When a zirconium atom occupying a tantalum lattice site (site 3 of 4) in Ta$_2$WAlC$_2$ (P3m1, #156) (sublattice concentration 1/16) is calculated with DFT-r2SCAN (remark: doubtful: the cells may differ in a second way, such as a distortion that only some of them made, so their differences needn't come from the stated change), the near-Fermi-level density of states (DOS, window half-width ≈ 0.4 eV) is 0.323 states/eV per atom. When a neutral gold-site vacancy (site 3 of 3) in Sr$_2$MgAu$_4$Ge$_3$ (P-4m2, #115) (supercell size: 30 atoms) is calculated with DFT (LDA), the near-Fermi-level density of states (DOS, window half-width ≈ 0.4 eV) is 0.423 states/eV per atom. We ran DFT-r2SCAN on Ta$_2$Nb$_3$Au (Cmmm, #65) and found that its near-Fermi-level density of states (DOS, window half-width ≈ 0.4 eV) is 0.944 states/eV per atom and its energy of mixing ΔE$_{mix}$ (reference states: Nb$_5$Au and Ta$_5$Au, both in space group Cmmm) is 13.23 meV/atom. When a silver atom occupying a nickel lattice site in VNiP (P-62m, #189) (sublattice concentration 1/9) is calculated with rev-vdW-DF2 (remark: doubtful: the average over energy may be far from the value at the Fermi level itself, and can even change the other way), the near-Fermi-level density of states (DOS, window half-width ≈ 0.4 eV) is 0.938 states/eV per atom. When a neutral zirconium-site vacancy (site 1 of 3) in Zr$_5$SnSb$_2$ (C2/c, #15) (supercell size: 32 atoms) is calculated with r2SCAN+SOC, the near-Fermi-level density of states (DOS, window half-width ≈ 0.4 eV) is 0.688 states/eV per atom. We ran DFT-HSE06 on TiPd2 (I4/mmm) and found that its near-Fermi-level density of states (DOS, window half-width ≈ 0.4 eV) is 0.438 states/eV per atom. We ran vdW-DF3-opt1 on TaMoS4 (R3m) and found that its near-Fermi-level density of states (DOS, window half-width ≈ 0.4 eV) is 0.348 states/eV per atom. We ran r2SCAN+SOC on a neutral Sr vacancy (next to 6 Au, 3 Ga and 3 Mg) in Sr3Mg2Au4Ga2 (P-3m1) (44-atom cell) and found that its near-Fermi-level density of states (DOS, window half-width ≈ 0.4 eV) is 0.464 states/eV per atom.